Simulation summary

When the oxidation of the Si–H bond in the silicon cluster model Si(SiH₃)₃–H by ClO⁻ in aqueous solution (3 further explicit waters, etchant at 1 mol/L, multistep oxidation) is calculated with PBE0-D3(BJ)/SMD//B3LYP-D4 (remark: this method missed its lab check; the change with temperature is unreliable), the log10 of the Eyring rate per bond in s⁻¹ (80 °C, 1 mol/L of etchant) is -0.2.
We ran PBE0-D3(BJ)/SMD//B3LYP-D4 on the Si(SiH₃)₂(OH)-SiH₃ + HO₂⁻ reaction in water (Si–Si bond oxidation, silicon cluster model) (no further explicit waters, etchant at 1 mol/L, multistep oxidation) (remark: this method missed its lab check; the change with temperature is unreliable; with so few waters the separated reactants lie too high, so the etchant seems too reactive) and found that its log10 of the Eyring rate per bond in s⁻¹ (80 °C, 1 mol/L of etchant) is 5.3.
We ran PBE0-D3(BJ)/SMD//B3LYP-D4 on the wet-etch step in which aqueous OH⁻ breaks the Si-O bond of the SiO₂ cluster model Si(OH)₂F-OSi(OH)₃ (2 further explicit waters, etchant at 1 mol/L, associative path) (remark: this method missed its lab check; the change with temperature is unreliable) and found that its log10 of the Eyring rate per bond in s⁻¹ (80 °C, 1 mol/L of etchant) is 6.8.
When the aqueous cleavage of the Si-N bond of Si(OSi(OH)3)(OH)2-NHSiH3 (a cluster model of nitride with silica on it) by H3PO4 (3 further explicit waters, etchant at 1 mol/L, associative path) is calculated with ωB97M-V/C-PCM//B3LYP-D4 (remark: this method missed its lab check; the change with temperature is unreliable; ωB97M-V's Si-N barriers are far below those from measured etch rates), the log10 of the Eyring rate per bond in s⁻¹ (80 °C, 1 mol/L of etchant) is 6.8 and the log10 of the Eyring rate per bond in s⁻¹ (160 °C, 1 mol/L of etchant) is 5.7.
We ran ωB97M-V/C-PCM//B3LYP-D4 on Ge-Te bond breaking by H₃PO₄(aq) in GeTe modeled as a GeH₂(OH)-TeGeH₃ cluster (3 further explicit waters, etchant at 1 mol/L, direct path with no adduct) (remark: this method missed its lab check; the change with temperature is unreliable; the vibrations don't confirm a saddle) and found that its log10 of the Eyring rate per bond in s⁻¹ (80 °C, 1 mol/L of etchant) is -0.8 and its log10 of the Eyring rate per bond in s⁻¹ (160 °C, 1 mol/L of etchant) is -0.4.
We ran ωB97M-V/C-PCM//B3LYP-D4 on the aqueous cleavage of the Ga-N bond of Ga(OH)2(H2O)-NHGa(OH)2(H2O) (a cluster model of GaN) by OH⁻ (3 further explicit waters, etchant at 1 mol/L, hydrolysis) (remark: this method missed its lab check; the change with temperature is unreliable; the metal has fewer neighbors than in many solids, so may react far more easily than its film; the metal may hold too few waters; ωB97M-V's barriers on metals are below measured ones; forms with a further bridge, which can be much lower, were left out) and found that its log10 of the Eyring rate per bond in s⁻¹ (80 °C, 1 mol/L of etchant) is 4.0.
When Si–O scission (cluster: Si(CH₃)(OH)₂-OSiH₃, model for: low-k OSG, etchant: aq. HF₂⁻) (3 further explicit waters, etchant at 1 mol/L, associative path) is calculated with ωB97M-V/C-PCM//B3LYP-D4 (remark: this method missed its lab check; the change with temperature is unreliable), the log10 of the Eyring rate per bond in s⁻¹ (80 °C, 1 mol/L of etchant) is 2.4.
We ran PBE0-D3(BJ)/SMD//B3LYP-D4 on Si-N bond breaking by acid hydrolysis (H₃O⁺ in water, Si3N4 cluster model Si(OH)₃-NH₂) (2 further explicit waters, etchant at 1 mol/L, associative path) (remark: this method missed its lab check; the change with temperature is unreliable; ωB97M-V's Si-N barriers are far below those from measured etch rates) and found that its log10 of the Eyring rate per bond in s⁻¹ (80 °C, 1 mol/L of etchant) is 8.4 and its log10 of the Eyring rate per bond in s⁻¹ (160 °C, 1 mol/L of etchant) is 9.4.
When the aqueous oxidation of the Ge-H bond of GeH(SiH3)F-H (a cluster model of SiGe) by HO2⁻ (3 further explicit waters, etchant at 1 mol/L, multistep oxidation) is calculated with ωB97M-V/C-PCM//B3LYP-D4 (remark: this method missed its lab check; the change with temperature is unreliable; probably too high, as this functional overestimates saddles with a long O-O bond; ωB97M-V's barriers for Ge and SiGe are far above those from measured etch rates), the log10 of the Eyring rate per bond in s⁻¹ (80 °C, 1 mol/L of etchant) is -5.4.
We ran PBE0-D3(BJ)/SMD//B3LYP-D4 on the Ge–H bond-breaking reaction of SiGe with HF in aqueous media (cluster model: GeH(SiH₃)F–H) (3 further explicit waters, etchant at 1 mol/L, associative path) (remark: this method missed its lab check; the change with temperature is unreliable; ωB97M-V's barriers for Ge and SiGe are far above those from measured etch rates) and found that its log10 of the Eyring rate per bond in s⁻¹ (80 °C, 1 mol/L of etchant) is -5.8.
When wet-chemical scission of the organosilicate low-k model compound Si(CH₃)(OH)₂–OSiH₃ at its Si–O bond by HF₂⁻ plus NH₄⁺ in aqueous medium (3 further explicit waters, etchant at 1 mol/L, its parts already together, associative path) is calculated with r2SCAN-D4/SMD//B3LYP-D4 (remark: this method missed its lab check; the change with temperature is unreliable), the log10 of the Eyring rate per bond in s⁻¹ (80 °C, 1 mol/L of preassociated etchant) is 2.1.
When the reaction of the F⁻ anion with B(OH)₂–OB(OH)₂ (model compound for B₂O₃) that cleaves the B–O linkage in water (3 further explicit waters, etchant at 1 mol/L, associative path) is calculated with LC-ωPBE-D3(BJ)/SMD//B3LYP-D4 (remark: this method missed its lab check; the change with temperature is unreliable), the log10 of the Eyring rate per bond in s⁻¹ (80 °C, 1 mol/L of etchant) is -0.2.
We ran LC-ωPBE-D3(BJ)/SMD//B3LYP-D4 on H₂O₂-mediated Si–Si oxidation in water at the SiH(OH)-Si edge unit of a Si(100) cluster model (ten-atom Si cage, dangling bonds saturated with hydrogen) (3 further explicit waters, etchant at 1 mol/L, multistep oxidation) (remark: this method missed its lab check; the change with temperature is unreliable) and found that its log10 of the Eyring rate per bond in s⁻¹ (80 °C, 1 mol/L of etchant) is -4.4.
We ran ωB97M-V/C-PCM//B3LYP-D4 on hydrolytic cleavage of the silicon–oxygen bond of the SiO₂ model compound Si(OH)F₂-OSiH₃ by H2O in an aqueous medium (3 further explicit waters, in pure water, associative path) (remark: this method missed its lab check; the change with temperature is unreliable) and found that its log10 of the Eyring rate per bond in s⁻¹ (80 °C, in pure water) is 4.9 and its log10 of the Eyring rate per bond in s⁻¹ (160 °C, in pure water) is 4.8.
We ran ωB97M-V/C-PCM//B3LYP-D4 on Ti–O bond cleavage by HF in the titanium silicate cluster model Ti(OH)₃-OSi(OH)₃ in aqueous solution (3 further explicit waters, etchant at 1 mol/L, a path on which the metal first binds the new group) (remark: this method missed its lab check; the change with temperature is unreliable; the metal has fewer neighbors than in many solids, so may react far more easily than its film; the metal may hold too few waters; ωB97M-V's barriers on metals are below measured ones; forms with a further bridge, which can be much lower, were left out) and found that its log10 of the Eyring rate per bond in s⁻¹ (80 °C, 1 mol/L of etchant) is 6.6.
We ran PBE0-D3(BJ)/SMD//B3LYP-D4 on Si-Ge bond breaking by HF(aq) in SiGe modeled as a SiH₂(OH)-Ge(SiH₃)₃ cluster (3 further explicit waters, etchant at 1 mol/L, associative path) (remark: this method missed its lab check; the change with temperature is unreliable; ωB97M-V's barriers for Ge and SiGe are far above those from measured etch rates) and found that its log10 of the Eyring rate per bond in s⁻¹ (80 °C, 1 mol/L of etchant) is 3.2.